Q: What does HISS give for Mo3 Ni1 Ru2 (P-6m2, no. 187)?
A: The electronic density of states near the Fermi level (within about 0.2 eV) is 0.570 states/eV per atom.

Q: What does r2SCAN meta-GGA give for hexagonal lanthanum oxysulfide(11-20) surface (4.0 Å thick layer)?
A: The surface formation energy is 0.90 J m⁻².

Task: estimate the r2SCAN meta-GGA result for v_Fe[0] in Fe1 Ni1 Si2 Zr1 (I-4m2, no. 119) (25 atoms per supercell).
Answer: mean outward NN displacement Δr around the defect -0.138 angstrom and maximum atomic displacement in the host lattice 0.138 angstrom

Q: What does MS-B86bl give for H_i[0] in tetragonal SrNbO3 (30 atoms per supercell, pure elements as reference) (remark: doubtful: it includes the strain energy of another functional's geometry)?
A: The defect formation enthalpy ΔH_f is 1.30 eV.

Q: What does optB88-vdW give for Zr2Ru3In (P4/mmm)?
A: The electronic density of states near the Fermi level (within about 0.4 eV) is 0.410 states/eV per atom.

Task: estimate the r2SCAN meta-GGA result for As1 In3 Sb2 (P3m1, no. 156).
Answer: theoretical energy of the lowest unoccupied state relative to the highest occupied state 0.000 eV

Q: What does HISS give for Na2 Ni1 O2 Rb1(100) surface (I4/mmm, no. 139) (6.9 Å thick layer) (remark: doubtful: this k-mesh is coarse for a metal)?
A: The CBM depth below vacuum is 1.51 eV.

Task: estimate the r2SCAN meta-GGA result for Zr_Ti in barium titanate (Amm2, no. 38) (x_Zr = 12.5%).
Answer: theoretical largest energy gap near the Fermi level 2.733 eV and theoretical energy of the lowest unoccupied state relative to the highest occupied state 2.733 eV
In the lab, undoped BaTiO3 (perovskite, P4mm) shows a band gap of 3.3 eV (approximate).

Q: What does HSE06 hybrid DFT give for a (101) film of Ir3Si (about 11 Å thick, with Rh for the outermost Ir)?
A: The electronic density of states near the Fermi level (within about 0.2 eV) is 0.461 states/eV per atom.

Q: What does GGA-PBEsol give for the (110) surface of MgY2Au (P4/mmm) (5.2 Å film)?
A: The work function Φ is 3.67 eV.

Task: estimate the r2SCAN meta-GGA result for hafnium germanate(010) surface (Cmmm, no. 65) (6.6 Å thick layer).
Answer: ionisation energy 7.85 eV

Task: estimate the r2SCAN meta-GGA result for As1 Au1 Te1 (P21/c, no. 14).
Answer: volume per atom 26.8 A^3/atom